DFT results

formula; symmetry; functional; κ_L along a at 300 K (BTE, r2SCAN) [W/(m·K)]; lattice thermal conductivity along the b axis at 300 K (BTE, r2SCAN) [W/(m·K)]; κ_L along c at 300 K (r2SCAN-BTE) [W/(m·K)]; Λ at κ_cum/κ_L = 0.5 (r2SCAN phonon BTE, 300 K) [nm]; isotopically pure average lattice thermal conductivity at 300 K (r2SCAN, BTE) [W/(m·K)]; 4-phonon to total scattering rate ratio for heat-carrying modes (phonon BTE, r2SCAN, 300 K) [%]
YAuS2; P63/mmc; DFT-r2SCAN; 3.95; 3.95; 4.87; 33.8; 4.27; 15.2